Q: What does GGA-PBEsol give for VAu₄ (space group I4/m, tetragonal) (120° spiral magnetic order)?
A: The mean distance to the nearest neighbour is 2.795 Å.

Q: What does r²SCAN give for Ni3Pd3Sn2 (space group P21/m) (+3% shear strain between [001] and [010])?
A: The mean distance to the nearest neighbour is 2.590 Å, the shortest distance from Sn to its first shell of neighbours is 2.538 Å and the longest distance from Sn to its first shell of neighbours is 3.239 Å.

Q: What does GGA-PBEsol give for ScCo2Ga (space group Cmcm) (on the lattice of ScPt2Ga)?
A: The mean distance to the nearest neighbour is 2.576 Å and the mean distance from the Co site to its 9 nearest neighbours is 2.786 Å.

Q: What does HSE06+D3 give for C₂H₄S₂ (space group Pna2₁, orthorhombic) (sheared by +1.5% between the [010] and [100] axes)?
A: The mean distance to the nearest neighbour is 1.274 Å, the shortest distance from C to its first shell of neighbours is 1.088 Å and the longest distance from C to its first shell of neighbours is 1.715 Å.

Task: estimate the r2SCAN+D3(BJ) result for hafnium disulfide (space group P3̄m1, trigonal) (in the unit cell of HfSe₂).
Answer: mean distance to the nearest neighbour 2.567 Å and mean distance from the S site to its 3 nearest neighbours 2.567 Å

Q: What does r²SCAN give for GeHf₄C₄Sn (space group I4̄, tetragonal) (in the unit cell of GeTa₄C₄Sn)?
A: The mean distance to the nearest neighbour is 2.142 Å and the mean distance from the Hf site to its 3 nearest neighbours is 2.109 Å.

Q: What does r²SCAN give for chromium monosilicide (space group P2₁3, cubic) ((111) plane strained biaxially by +3%, remaining dimensions unchanged)?
A: The mean distance to the nearest neighbour is 2.322 Å, the shortest distance from Cr to its first shell of neighbours is 2.297 Å and the longest distance from Cr to its first shell of neighbours is 2.916 Å.

Task: estimate the r²SCAN result for CuTlTe₂ (space group I4̄2d, tetragonal) (in the unit cell of CuInTe₂).
Answer: mean distance to the nearest neighbour 2.628 Å and mean distance from the Tl site to its 4 nearest neighbours 2.877 Å

Task: estimate the r²SCAN result for La₃In₄Ge₂ (space group C2/m, monoclinic) ((001) plane strained biaxially by +3%, remaining dimensions unchanged).
Answer: mean distance to the nearest neighbour 2.907 Å, shortest distance from In to its first shell of neighbours 2.739 Å and longest distance from In to its first shell of neighbours 2.869 Å

Q: What does GGA-PBEsol give for LuMnRh₂ (space group Pmmm, orthorhombic) (in the unit cell of TiMnRh₂)?
A: The mean distance to the nearest neighbour is 2.639 Å and the mean distance from the Lu site to its 12 nearest neighbours is 2.703 Å.

Q: What does GGA-PBEsol give for Ir₃Co (space group C2/m, monoclinic) (120° spiral magnetic order)?
A: The mean distance to the nearest neighbour is 2.627 Å.

Q: What does r2SCAN+rVV10 give for tin monoselenide (space group I4/mmm, tetragonal) (in the unit cell of PbSe)?
A: The mean distance to the nearest neighbour is 2.691 Å and the mean distance from the Sn site to its 5 nearest neighbours is 3.001 Å.

Q: What does GGA-PBEsol give for CoGa2S4 (space group I-4) (spins 120° spiral)?
A: The mean distance to the nearest neighbour is 2.246 Å.

Q: What does rVV10 give for Te₄As₃PSe₂ (space group Cm, monoclinic) (in the unit cell of Te₄As₃PS₂)?
A: The mean distance to the nearest neighbour is 2.737 Å and the mean distance from the Se site to its 6 nearest neighbours is 2.876 Å.

Q: What does r²SCAN give for Rh₂CuAl (space group P2/m, monoclinic) (in the unit cell of Ni₂CuAl)?
A: The mean distance to the nearest neighbour is 2.474 Å and the mean distance from the Rh site to its 12 nearest neighbours is 2.530 Å.

Q: What does r²SCAN give for CaVNO₂ (space group I4/mcm, tetragonal) (in the unit cell of CaTaNO₂)?
A: The mean distance to the nearest neighbour is 2.104 Å and the mean distance from the V site to its 6 nearest neighbours is 1.992 Å.